## BN (F-43m), C on N's site next to a vacancy of B, charge -2, C3v symmetry
r²SCAN results
average distance between the defect C atom and 3 neighboring B atoms: 1.551 Å
total spin magnetic moment: 0 μ_B